DFT results

1. NiAu5Sn6 in R-3: r2SCAN meta-GGA density 11.10 g/cm³, average nearest-neighbor distance 2.707 Å, a 7.408 Å, lattice parameter c 16.58 Å, average distance between Au and its 8 nearest neighbours 2.840 Å, average distance between Ni and its 8 nearest neighbours 2.689 Å
2. CaLaZn4 in Imm2: r2SCAN meta-GGA density 5.657 g/cm³, average nearest-neighbor distance 2.794 Å, a 4.597 Å, cell length b 7.464 Å, lattice parameter c 7.537 Å, average distance from the Zn site to its 10 nearest neighbors 3.015 Å
3. BaAl in Pm-3m: r2SCAN meta-GGA density 3.782 g/cm³, average nearest-neighbor distance 3.605 Å, a 4.163 Å, average distance from the Al site to its 8 nearest neighbors 3.605 Å; vs experiment: BaAl (phase not stated): density = 3.924 g/cm³ (X-ray density)
4. TaV3CN in Imm2: r2SCAN meta-GGA density 8.440 g/cm³, average nearest-neighbor distance 1.971 Å, a 3.918 Å, cell length b 4.280 Å, lattice parameter c 8.442 Å, average distance from the V site to its 3 nearest neighbors 2.008 Å
5. ordered ScOBr0.5I0.5 in P4mm: rev-vdW-DF2 density 4.669 g/cm³, average nearest-neighbor distance 2.442 Å, a 3.667 Å, lattice parameter c 8.692 Å, average distance from the Sc site to its 4 nearest neighbors 2.094 Å
6. Ba3HfTi2O9 in P-3m1: HSE06 hybrid DFT density 6.964 g/cm³, average nearest-neighbor distance 2.156 Å, a 5.712 Å, lattice parameter c 7.005 Å, average distance from the Hf site to its 6 nearest neighbors 2.087 Å
7. Cu2Al3 in P-3m1: r2SCAN meta-GGA density 4.753 g/cm³, average nearest-neighbor distance 2.457 Å, a 4.100 Å, lattice parameter c 4.992 Å, average distance from the Cu site to its 11 nearest neighbors 2.609 Å; vs experiment: a = 4.106, c = 5.094 Å (τ3)
8. ordered Ga2.5Al0.5NSb2 in P3m1: r2SCAN meta-GGA density 5.380 g/cm³, average nearest-neighbor distance 2.325 Å, a 4.015 Å, lattice parameter c 19.69 Å, average distance from the Sb site to its 4 nearest neighbors 2.583 Å
9. Ni2CuAl in I4/mmm: r2SCAN meta-GGA density 7.673 g/cm³, average nearest-neighbor distance 2.468 Å, a 3.734 Å, lattice parameter c 6.456 Å, minimum pair distance r_min around Ni sites 2.468 Å
10. Ir3Pt in P4/mmm: r2SCAN meta-GGA density 22.13 g/cm³, average nearest-neighbor distance 2.700 Å, a 2.730 Å, lattice parameter c 7.771 Å, average distance from the Pt site to its 12 nearest neighbors 2.769 Å
11. ZnZr3 in P63/mmc: r2SCAN meta-GGA density 6.842 g/cm³, average nearest-neighbor distance 2.986 Å, a 6.141 Å, lattice parameter c 5.039 Å, average distance from the Zn site to its 12 nearest neighbors 3.059 Å
12. Mg2AuAg in Fm-3m, started as I4/mmm: r2SCAN meta-GGA density 8.322 g/cm³, average nearest-neighbor distance 2.840 Å, a 6.558 Å, minimum pair distance r_min around Au sites 2.840 Å
13. CsSnP in R3m: r2SCAN meta-GGA density 4.634 g/cm³, average nearest-neighbor distance 2.934 Å, a 4.092 Å, lattice parameter c 20.95 Å, average distance from the Cs site to its 3 nearest neighbors 3.472 Å
14. Ba2WO4 in I4/mmm: DFT (PBEsol) density 8.179 g/cm³, average nearest-neighbor distance 2.202 Å, a 3.968 Å, lattice parameter c 13.47 Å, average distance from the W site to its 6 nearest neighbors 2.019 Å
15. SrCaMgN6C6O6 in R3: r2SCAN meta-GGA density 3.096 g/cm³, average nearest-neighbor distance 1.471 Å, a 6.734 Å, lattice parameter c 16.55 Å, average distance between Ca and its 9 nearest neighbours 2.669 Å, average distance between Sr and its 9 nearest neighbours 2.710 Å
16. In2GaP3 in Cmc21: r2SCAN meta-GGA density 4.556 g/cm³, average nearest-neighbor distance 2.456 Å, a 4.050 Å, cell length b 21.17 Å, lattice parameter c 6.671 Å, average distance from the P site to its 4 nearest neighbors 2.494 Å
17. ordered K2PtSe0.5S1.5 in C2: r2SCAN meta-GGA density 4.812 g/cm³, average nearest-neighbor distance 2.730 Å, a 10.17 Å, cell length b 7.188 Å, lattice parameter c 7.305 Å, β (conventional cell) 111.1 °
18. Au2MgSiS4 in Pmn21: r2SCAN meta-GGA density 5.442 g/cm³, average nearest-neighbor distance 2.228 Å, a 7.691 Å, cell length b 7.121 Å, lattice parameter c 6.402 Å, average distance from the Mg site to its 4 nearest neighbors 2.539 Å
19. Mg2HgZn2S5 in R3m: HSE06 hybrid DFT density 4.043 g/cm³, average nearest-neighbor distance 2.407 Å, a 3.965 Å, lattice parameter c 48.90 Å, average distance from the S site to its 4 nearest neighbors 2.436 Å
20. SrO in P63/mmc: r2SCAN meta-GGA density 5.056 g/cm³, average nearest-neighbor distance 2.575 Å, a 3.555 Å, lattice parameter c 6.219 Å, average distance between Sr and its 6 nearest neighbours 2.575 Å; vs experiment: SrO (Fm-3m): density = 4.9 g/cm³
21. MgLaAg2Cu2 in P-3m1: r2SCAN meta-GGA density 7.069 g/cm³, average nearest-neighbor distance 2.748 Å, a 4.466 Å, lattice parameter c 6.883 Å, average distance from the Cu site to its 10 nearest neighbors 2.912 Å
22. CdHg6Se7 in R3m: r2SCAN meta-GGA density 7.527 g/cm³, average nearest-neighbor distance 2.673 Å, a 4.369 Å, lattice parameter c 74.82 Å, average distance from the Se site to its 4 nearest neighbors 2.674 Å
23. AgZn2AlS2O2 in Fmm2: r2SCAN meta-GGA density 4.739 g/cm³, average nearest-neighbor distance 2.042 Å, a 7.200 Å, cell length b 7.562 Å, lattice parameter c 9.312 Å, average distance between S and its 4 nearest neighbours 2.340 Å
24. AgNiP in F-43m: r2SCAN meta-GGA density 7.303 g/cm³, average nearest-neighbor distance 2.443 Å, a 5.643 Å, average distance from the Ag site to its 4 nearest neighbors 2.443 Å